CoGeTe2 (C2/m) | LDA | electronic density of states near the Fermi level (within about 0.2 eV) 0.674 states/eV per atom | average Fermi velocity 5.664 10⁵ m/s
InSc2 (P63/mmc), -2.4% isotropic strain within the (10-10) plane | SCAN | electronic density of states near the Fermi level (within about 0.2 eV) 1.261 states/eV per atom
PtPdSi2 (P21/m), -1% uniaxial strain along [100] | PW91 | electronic density of states near the Fermi level (within about 0.2 eV) 0.235 states/eV per atom
ordered NiSe0.5Te0.5, freestanding sheet, -1.2% uniaxial strain along the shortest lattice vector | PBE | electronic density of states near the Fermi level (within about 0.2 eV) 0.968 states/eV per atom | elastic strain energy 0.656 meV atom⁻¹ | uniaxial stress (tension positive) -0.487 N/m
Au3Sb (Pmm2) | optB88-vdW | electronic density of states near the Fermi level (within about 0.2 eV) 0.313 states/eV per atom | average Fermi velocity 8.224 10⁵ m/s
Sn2Si3C4Ge (P3m1), -2.25% biaxial strain in the (0001) plane, other dimensions held | rev-vdW-DF2 | electronic density of states near the Fermi level (within about 0.2 eV) 0.145 states/eV per atom | elastic strain energy 17.33 meV atom⁻¹ | average in-plane normal stress (+ tensile, − compressive) -8.770 GPa
Al6TaTi (P4/mmm), +0.5% isotropic strain within the (001) plane | PBE | electronic density of states near the Fermi level (within about 0.2 eV) 0.290 states/eV per atom | elastic strain energy 0.665 meV atom⁻¹ | average in-plane normal stress (+ tensile, − compressive) 1.423 GPa
Hg2AgAu (Fm-3m) | PBEsol | electronic density of states near the Fermi level (within about 0.2 eV) 0.283 states/eV per atom | average Fermi velocity 12.83 10⁵ m/s | elastic stiffness c11 103.6 GPa | elastic stiffness c12 108.9 GPa | elastic stiffness c44 33.58 GPa